Computed values

At the MACE-MPA-0 (machine-learned potential) level, ScGaAl2O6 [R3] shows a shear modulus (Hill average) of 102.2 GPa, a Young's modulus (Hill average) of 260.6 GPa, an elastic constant C11 of 377.8 GPa, an elastic constant C12 of 160.9 GPa, an elastic constant C13 of 102.7 GPa and an elastic constant C33 of 285.7 GPa.